DFT results

- tetragonal Ti-V-Ga compound Ti₄VGa₅ [#123]: LDA DOS within ~0.2 eV of E_F 0.686 states/eV per atom